Computed values

Q: What does MACE-MPA-0 (machine-learned potential) give for LiNbO3 in R3m?
A: The energy of formation is -2.56 eV/atom.
Measurements on LiNbO3 (hexagonal, R3c) find a formation enthalpy of -1365.2 kJ/mol (298 K).

Task: estimate the HSE06 result for trigonal Rh2Au in P-3m1, no. 164 (remark: doubtful: it includes the strain energy of another functional's geometry).
Answer: energy of formation 0.15 eV/atom

Task: estimate the r2SCAN+rVV10 result for SiBiTe3 in P21/m.
Answer: energy of formation -0.04 eV/atom

Task: estimate the GGA-PBEsol result for Mg6AgGa2 in P-62m.
Answer: energy of formation -0.16 eV/atom